Formula  Case  Functional  Remark  Reaction energy of the ligand uptake step [eV]
clean α-Al2O3(0001) surface  reaction Al(dmae)* + Hdmae(g) → Al(dmae)2* + H* (on O) (dmae = 2-dimethylaminoethoxide) at a top Al atom (originally bonded to 3 O), 1.37 nm² slab cell  RPBE//r2SCAN+rVV10  not checked against measurements; crowded by its periodic images  -1.53
α-AlF3(01-12), five-coordinated site  reaction Al* + F* + HNMe2(g) → Al(NMe2)* + HF(g) at a top Al atom (originally bonded to 5 F), 1.92 nm² slab cell  RPBE//r2SCAN+rVV10  not checked against measurements; a state may be metastable  1.85
fluorinated m-HfO2(-111) with 18.3 F/nm²  reaction Hf* + F* + Hhfac(g) → Hf(hfac)* + HF(g) at a top Hf atom (originally bonded to already come out onto the surface, 6.3 Å from its site, and has 6 F), rebuilt surface, 1.31 nm² simulation cell  r2SCAN+rVV10  not checked against measurements; the surface has many rebuilt forms, and lower ones may exist; the surface is metastable, as it has a lower form  -0.51